First-principles data

Formula, System, Functional, Remark, "Zr 3d5/2 BE (vs. E_vac of the adsorbate-free surface, one-point calibration to experiment) [eV]"
"4H-SiC(0001), with one OH on each top Si atom", "Zr atom (bonded to 4 N, and to O of the surface) of intact adsorbed Zr(NMe2)4, coverage 1.02 per nm²", r²SCAN ΔSCF on r²SCAN+rVV10 geometries, "its lab check passed, but had no case like this; an idealized termination; its calibration, in a metal, may not carry over; at best metastable, as a reacted form is lower; less sure for a transition metal in a compound", 185.34
clean (-111) face of ZrO₂ in the monoclinic phase, "surface Zr atom (bonded to 6 O, and to F of the adsorbate; 1.2 Å below the adsorbate-free surface's top heavy atom) beside intact adsorbed CF4, coverage 0.75 × 10¹⁴ cm⁻²", PBEsol ΔSCF on r²SCAN+rVV10 geometries, "its lab check passed, but had no case like this; its calibration, in a metal, may not carry over; less sure for a transition metal in a compound", 186.61
hydroxylated (-111) face of monoclinic-phase HfO₂ bearing 2.3 terminal and 2.3 bridging OH groups per square nanometer, "Zr atom (in C7H12NOZr; bonded to O, N and 5 C, and to 2 O of the surface) of the adsorbed product of the step O-Zr(C5H5)(NMe2)2* + H2O → O-Zr(C5H5)(NMe2)(OH)* + HNMe2 (earlier: ZrCp(NMe2)3 binds at O-H and loses NMe2 as HNMe2), coverage 0.76 × 10¹⁴ cm⁻²", HSE06 ΔSCF on r²SCAN+rVV10 geometries, "its lab check passed, but had no case like this; its calibration, in a metal, may not carry over; the product may have lower forms; less sure for a transition metal in a compound", 186.30
α-cristobalite SiO2(101) with 4.9 single silanols per nm², "Zr atom (in a molecule with no bond to the surface; bonded to 4 N) of intact adsorbed Zr(NMe2)4, coverage 0.61 per nm²", r²SCAN ΔSCF on r²SCAN+rVV10 geometries, "its lab check passed, but had no case like this; its calibration, in a metal, may not carry over; at best metastable, as a reacted form is lower; less sure for a transition metal in a compound", 186.02